With LAK + Boltzmann transport with a constant mean free path, we obtain for Zr₉Ni₁₁ (space group #87) (r2SCAN structure) (remark: the same calculation in r2SCAN missed its lab check) an apparent carrier density from the size of the mean Hall coefficient at 295 K of 1.08 ×10²² cm⁻³ and a Hall mobility at 295 K per nm of mean free path of 2.22 cm²/(V s).
Calculations on the first intermediate in the aqueous cleavage of the Si-O bond of Si(OH)3-OSi(OH)3 (a cluster model of SiO2) by HF with H3O⁺ (3 further explicit waters, etchant at 1 mol/L, its parts already together, associative path; at this point: adduct) with B3LYP-D4/C-PCM yield a Si-O distance (bond to the leaving group) of 1.649 Å, a Si-F distance (new bond) of 1.689 Å and an angle between the new bond and the bond to the leaving group of 95 degrees.
Calculations on wurtzite-type GaN with calcium substituted on 16.7% and zirconium on 16.7% of the cation sites (stress-free, one quasi-random Ga32Ca8Zr8N48 cell, single domain) with PBEsol (remark: not checked against measurements) yield an elastic constant C11 of 231 GPa, an elastic constant C12 of 119 GPa, an elastic constant C13 of 108 GPa, an elastic constant C33 of 204 GPa and an elastic constant C44 of 61 GPa.
Calculations on the aqueous conversion of [SnF3(H2O)3]⁺ (octahedral, singlet) to [SnF3(H2O)4]⁺ (pentagonal bipyramidal, singlet) (balanced by liquid water) with LC-ωPBE-D3(BJ)/SMD//B3LYP-D4 with no outer waters (remark: not checked against measurements) yield a standard Gibbs energy change at 25 °C of 31.6 kJ/mol.
Calculations on tricarbonyl(trimethylenemethane)ruthenium adsorbed on a full inhibitor layer of benzotriazole (bound by benzotriazole → C6H4N3* + ½ H2; 4.7 per nm²) on Cu (111), bare (1.48 nm² cell) with transition-state theory on optB88-vdW//r2SCAN+rVV10 (remark: not checked against measurements; with estimated vibrations) yield a log10 of the rate constant of molecular desorption in s⁻¹ (150 °C) of 12.2.
With PBEsol (partly with r2SCAN force constants) + T-matrix and Boltzmann transport, we obtain for N at an interstitial site in cubic diamond (carbon) (neutral, 1 unpaired electron, 1e20 defects/cm³) (remark: the same calculation in r2SCAN missed its lab check; leaves out scattering by the defect's spin or reorientation; from a small supercell, whose images affect the defect strongly) a reduction of the lattice thermal conductivity at 300 K of 64 % and an added thermal resistivity at 300 K of 0.76 m K/kW.
Calculations on the surface dissociation step Hf(NH₂)Cl₄* + * → Hf(NH)Cl₄* + H* on Hf/N-terminated HfN(100) with harmonic transition-state theory on rev-vdW-DF2 (remark: this method missed its lab check on barriers; the program warned about an electronic state) yield a log10 of the forward rate constant in s⁻¹ (200 °C) of -0.2, a log10 of the forward rate constant in s⁻¹ (300 °C) of 2.0, a log10 of the forward rate constant in s⁻¹ (400 °C) of 3.6 and a log10 of the backward rate constant in s⁻¹ (300 °C, per site at unit coverages) of -1.2.
Calculations on the reaction Mo(CO)6 → Mo(CO)5* + CO at a full inhibitor layer of benzenethiol (bound by PhSH + NH2* → C6H5S* + NH3; 3.4 per nm²), less one molecule per cell, on amorphous Si3N4 with 4.3 NH2 and 4.3 NH per nm² (1.16 nm² cell) with optB88-vdW//r2SCAN+rVV10 (remark: not checked against measurements; its edge-sharing tetrahedra may be unusually reactive; one patch of a glass that a learned potential made; the slab has a lower form) yield a reaction energy (from the separated reactants to the adsorbed products) of -0.07 eV and a reaction energy (from the separated reactants to the separated products) of 0.08 eV.
With harmonic transition-state theory on rev-vdW-DF2, we obtain for the reaction I2* → 2 I* on Ni-terminated δ-Ni2Si(100) (axes b < a < c) (remark: this method missed its lab check on barriers; the saddle is mainly another motion than the bond's breaking; a reactant or product has no intact minimum) a log10 of the backward rate constant in s⁻¹ (300 °C, per site at unit coverages) of -10.1.
Calculations on a Hf atom (bonded to 7 O at 2.06 to 2.29 Å; 5.1 Å into the monoclinic HfO2(010) from the electrode's outer plane) in a stack of monoclinic HfO2(010) between Pt(111) electrodes with LAK ΔSCF on r2SCAN geometries (remark: atoms' shifts narrowly missed their lab check; one small model of the interface; the oxide's binding energies are probably too high) yield a difference of the Hf 4f binding energy from that of gaseous HfF4 (the solid's counted from the Fermi level, and the gas's from the vacuum level) of -8.43 eV.
Calculations on Al_In at the (111) intrinsic stacking fault in indium monoantimonide (InSb) (space group #216) (charge 0) with r2SCAN (VASP) (remark: not checked against measurements; no larger than its uncertainty) yield a change in the fault energy per 1% of sites (of the In sites, estimated for a dilute random solution) of 0.1 mJ/m².
With transition-state theory on optB88-vdW//r2SCAN+rVV10, we obtain for the reaction O-H* + Hf(MeCp)2Me(OMe) → O-Hf(MeCp)2(OMe)* + CH4 (Hf(MeCp)2Me(OMe) = methoxo(methyl)bis(methylcyclopentadienyl)hafnium) at a full inhibitor layer of butylphosphonic acid (bound by BuPO3H2 + OH* → PC4H10O3* + H2O; 3.4 per nm²), less one molecule per cell, on amorphous SiO2 with 4.1 OH per nm² (1.45 nm² cell, gas at 10 Pa) (remark: not checked against measurements; a spectator ligand has slipped on or left its metal; one patch of a glass that a learned potential made; the slab has a lower form; with estimated vibrations) a log10 of the rate constant of the reaction from the adsorbed state in s⁻¹ (250 °C) of -0.5.
Calculations on In on Si's site next to a vacancy of Si in diamond cubic Si (space group Fd-3m) (charge -2, spin 1/2, about C2h symmetry, nucleus: Si with 4 Si at 2.35 to 2.37 Å, 2.35 Å from the atom with the most spin, mean of 4 alike) with r2SCAN on HSE06 geometries yield a net spin on the atom (in its Voronoi cell) of 0.017 electrons.
With r2SCAN-D4/SMD//B3LYP-D4, we obtain for the aqueous cleavage of the Si-C bond of Si(OH)3-CH2OH (a cluster model of a low-k film, as made or after a plasma) by HF (3 further explicit waters, etchant at 1 mol/L, associative path) (remark: this method missed its lab check; the change with temperature is unreliable) a log10 of the Eyring rate per bond in s⁻¹ (80 °C, 1 mol/L of etchant) of -8.2.
Calculations on interstitial W in zinc-blende GaP (space group F-43m) with r²SCAN yield a Bader charge of the W atom (defect charge +2) of 0.80 e, a Bader charge of the W atom (defect charge +1) of 0.65 e and a Bader charge of the W atom (defect charge 0) of 0.48 e.
Calculations on the elementary step *CH₃CH₂OH + *N(CH₃)₂ → *HN(CH₃)₂ + *CH₃CH₂O on the Mo(110) surface with rev-vdW-DF2 yield a O-H distance in the transition state (breaking bond) of 1.00 Å, a H-N distance in the transition state (forming bond) of 2.03 Å, a magnitude of the transition state's imaginary frequency (rigid slab) of 120 cm-1, a net Bader charge on the adsorbate in the transition state of -0.59 e and a zero-point correction to the forward barrier of 0.00 eV.
Calculations on Si substituting for W in free-standing monolayer 2H-WS₂ with HSE06 (remark: such sites, shapes and spins missed their lab check) yield a net spin moment (charge +1) of 1 μB, a distance from the Si atom to its nearest neighbour, S (charge +1) of 2.20 Å, a Bader charge of the Si atom (charge +1) of 2.31 e, a distance from the Si atom to its nearest neighbour, S (charge 0) of 2.21 Å, a Bader charge of the Si atom (charge 0) of 2.36 e and a net spin moment (charge -1) of 1 μB.
With RPBE//r2SCAN+rVV10, we obtain for the reaction NH3(g) → NH2* + H* (dissociative adsorption) at two neighbouring top atoms (bare C and bare C) on otherwise hydrogen-covered 4H-SiC(0001̄) (0.98 nm² cell) (remark: r2SCAN+rVV10 missed its lab check on barriers; a spin crossing wasn't calculated) an activation barrier (from the adsorbed state) of 0.02 eV, a transition-state energy (relative to the separated reactants) of -0.56 eV and a reverse barrier of 1.91 eV.
Calculations on Ti(OiPr)4 adsorbed on bare monoclinic ZrO2(-111) (coverage 0.56 per nm², intact) with r2SCAN+rVV10 (remark: at best metastable, as a reacted form is lower in r2SCAN+rVV10) yield a deformation energy of the surface of 0.54 eV, a deformation energy of the adsorbate of 1.17 eV, an interaction energy of the deformed adsorbate and surface of -5.47 eV and a nonlocal dispersion term of the adsorption energy of -1.13 eV.
With HSE06 on r2SCAN geometries, we obtain for an O atom (bonded to 1 In, 2 Ga and 1 Zn; 3.75 Å from the defect) at an O vacancy (charge +2; the missing O was bonded to 1 In, 1 Ga and 1 Zn; nearest metals In at 2.1 Å, Zn at 2.2 Å, Ga at 2.4 Å, Zn at 2.9 Å and Zn at 3.0 Å) in InGaZnO₄ with an amorphous structure (remark: such values missed their lab check; a learned potential made the glass) a quadrupole coupling C_Q of ¹⁷O of -4.47 MHz.
Calculations on the aqueous oxidation of the Si-H bond of Si(BH3⁻)(SiH3)(OH)-H (a cluster model of silicon with boron) by H2O2 (3 further explicit waters, etchant at 1 mol/L, one-step oxidation) with ωB97M-V/SMD//B3LYP-D4 (remark: this method missed its lab check; B3LYP-D4 and ωB97M-V disagree, so the saddle may be misplaced; probably too high, as this functional overestimates saddles with a long O-O bond) yield a Gibbs energy barrier at 25 °C (largest rise from the reactants or any minimum reached first) of 142.7 kJ/mol, a log10 of the Eyring rate per bond in s⁻¹ (25 °C, 1 mol/L of etchant) of -12.2 and a log10 of the second-order Eyring rate constant per bond in L mol⁻¹ s⁻¹ (25 °C, dilute limit) of -12.2.
Calculations on a C atom (bonded to 2 O and C) of intact adsorbed acetic acid on bare, unpassivated (100) TiN (coverage 0.86 per nm²) with PBEsol ΔSCF on r2SCAN+rVV10 geometries (remark: its lab check passed, but had no case like this) yield a core-level C 1s binding energy (from the Fermi level, calibrated to one measured line) of 287.68 eV.
Calculations on a loss peak (mostly the umbrella of CH3 bonded to three Ru) in the infrared difference spectrum (after less before, reacting groups only, field normal to the surface, 20 cm-1 line width) of the step Me* + H* → CH4 (earlier: CH4 dissociates at a bond to H) on Ru(0001) with no preadsorbed species (1.0 nm² cell) with r2SCAN+rVV10 (remark: such values missed their lab check in r2SCAN+rVV10; the product may have lower forms) yield a harmonic wavenumber of 1204 cm-1.
With HISS + transition-state theory with r2SCAN prefactors, we obtain for an O vacancy in amorphous In-Ga-Zn oxide (In:Ga:Zn = 2:3:1) (174-atom sample no. 4) (remark: a learned potential made the glass; not checked against measurements; the highest saddle's energy is only estimated; corrected for the glass's own relaxation) a log10 of the defect's diffusivity in cm²/s (charge +2, at 100 °C) of -17.8, a log10 of the defect's diffusivity in cm²/s (charge +2, at 200 °C) of -14.1, a log10 of the defect's diffusivity in cm²/s (charge +2, at 300 °C) of -11.7 and a log10 of the defect's diffusivity in cm²/s (charge +2, at 400 °C) of -10.0.
With r2SCAN + harmonic transition-state theory, we obtain for a Si dangling bond (backed by three O) near the interface of SiO2 on Si(001) (model 4) (3.3 Å into the amorphous SiO2 from interface 1, total charge 0, reaction: Si• + H2 → Si-H + H) (remark: one path at one site in one model; only H's modes are counted; no tunnelling; the same calculation in HSE06 missed its lab check) a kinetic isotope effect on the forward rate, hydrogen over deuterium (at 125 °C) of 4.6 and a kinetic isotope effect on the forward rate, hydrogen over deuterium (at 400 °C) of 2.9.
With ωB97X-D3(BJ), we obtain for gaseous POI⁻ (doublet, anion of: iodooxophosphorus) a zero-point energy of 0.100 eV.
With HSE06 on r2SCAN geometries, we obtain for an O atom (neighbours Ga at 1.84 Å (which has 4 O), Zn at 2.02 Å (4 O), In at 2.19 Å (6 O), In at 2.46 Å (5 O); 2.84 Å from the defect) at an O vacancy (charge +1; the missing O was bonded to 1 In, 1 Ga and 1 Zn; nearest metals In at 1.9 Å, Zn at 2.0 Å, Ga at 2.7 Å, Zn at 3.4 Å and Ga at 3.5 Å) in amorphous In-Ga-Zn oxide (In:Ga:Zn = 1:2:1) (remark: not checked against measurements; a learned potential made the glass; it may ionize in a larger cell; this form is never the stable one in HSE06) an isotropic ¹⁷O hyperfine coupling of -100 MHz, a principal ¹⁷O hyperfine value (smallest in size) of -89.0 MHz, a principal ¹⁷O hyperfine value (middle in size) of -90.0 MHz and a principal ¹⁷O hyperfine value (largest in size) of -120 MHz.
With LAK on r2SCAN+rVV10 geometries, we obtain for hexagonal MoSe₂ (2H, P63/mmc) with 12.5% Ta occupancy of the Mo site (2.0×10²¹ Ta atoms/cm³) (bulk layered crystal, periodic array of neutral dopants, at the undoped r2SCAN+rVV10 lattice, no spin-orbit coupling) (remark: not checked against measurements) a magnetic moment per dopant of 0.37 μB, a magnetic moment on Ta of 0.04 μB and a magnetic moment on Ta's neighbors of 0.01 μB.
Calculations on dissociative electron attachment to gas-phase CF₃CH₂OH yielding OCH₂CF₃⁻ + H (parent molecule: 2,2,2-trifluoroethanol) with ωB97M-V//ωB97X-D3(BJ) (remark: not checked against measurements) yield a thermochemical threshold energy at 0 K of 2.01 eV.
With r2SCAN+rVV10, we obtain for polar orthorhombic (Pca21) Hf₀.₅Zr₀.₅O₂ with Sr on 6.25% of the cation sites and compensating vacancies on 3.12% of the O sites ((001) film at -2% biaxial strain, one quasi-random Hf15Zr15Sr2O62 cell, single domain, axis 1 the long one and 3 along the polarization as counted from fluorite) (remark: not checked against measurements) an elastic constant C44 of 91 GPa, an elastic constant C55 of 87 GPa and an elastic constant C66 of 120 GPa.
With PBEsol, we obtain for antisite disorder in CuAl (space group C2/m) (long-range order parameter 0.00, where 1 is ordered and 0 random) (remark: the lattice partly rebuilt itself on relaxing; a cell changed shape, which a film might not allow; not fully relaxed) a density of 5.49 g/cm³ and a volume change from the perfect crystal with as many sites (uncertain by 0.5 points or more) of 0.4 %.
Calculations on MoCl5 adsorbed on a full inhibitor layer of aniline (bound by aniline → C6H6N* + ½ H2; 3.4 per nm²) on bare WC(0001), ending in W (0.88 nm² cell) with r2SCAN+rVV10 (remark: not checked against measurements; the adsorbed precursor is ionized, so this holds only at about one per cell) yield a molecular adsorption energy (negative if bound) of -2.51 eV.